Simulation summary

With Ziman's formula (on r2SCAN's electron-phonon coupling, with PBEsol's spin-orbit correction), we obtain for K5Na2Ca2Te3 in P-3m1 (spin-orbit: if heavy) a phonon-limited TCR at 300 K (r2SCAN, including any SOC correction) of 0.340 % per K.